Computed values

We ran PBEsol on HSE06 geometries on an Al–W defect pair (Al_Hf–W_Hf) in m-hafnium oxide (charge -1, spin 1, about C1 symmetry, nucleus: Hf with 7 O at 2.03 to 2.26 Å, 3.57 Å from the atom with the most spin) and found that its net unpaired spin inside the atomic Voronoi polyhedron is 0.006 electrons.
We ran r²SCAN on HSE06 geometries on substitutional P on the C site neighboring substitutional vanadium on the Si site in 4H-silicon carbide (P6₃mc, #186) (4H polytype, charge +1, spin 1/2, on the quasi-cubic site of C and the quasi-cubic site of Si, about Cs symmetry, nucleus: Si with 4 C at 1.86 to 1.89 Å, 3.22 Å from the atom with the most spin, mean of 2 alike) and found that its net unpaired spin inside the atomic Voronoi polyhedron is 0.005 electrons.